Computed values

ordered Hf₀.₅Zr₀.₅O₂ [Pc], W_{Hf}-C_{O}, polar orthorhombic phase, Hf and Zr in alternate (001) planes, charge -1, spin 1/2, on the O site with 1 Hf and 2 Zr at a mean 2.11 Å, about C1 symmetry, nucleus: W with 1 C at 1.79 Å and 5 O at 2.02 to 2.35 Å, part of the defect and with the most spin by PBEsol on HSE06 geometries (remark: transition-metal guests' couplings missed their lab check; much of the isotropic part may be the PAW potential's error; the PAW potential made test molecules' isotropic parts too large; the orbital term is left out, and may be large; the isotropic part lacks core polarization) -> ¹⁸³W Fermi contact coupling a_iso -92.2 MHz
monoclinic HfO₂ [P2₁/c], Y_{Hf}-W_{Hf}, charge 0, spin 1/2, about C1 symmetry, nucleus: W with 7 O at 1.92 to 2.22 Å, part of the defect and with the most spin by PBEsol on HSE06 geometries (remark: transition-metal guests' couplings missed their lab check; much of the isotropic part may be the PAW potential's error; the PAW potential made test molecules' isotropic parts too large; the orbital term is left out, and may be large; the isotropic part lacks core polarization) -> ¹⁸³W Fermi contact coupling a_iso -111 MHz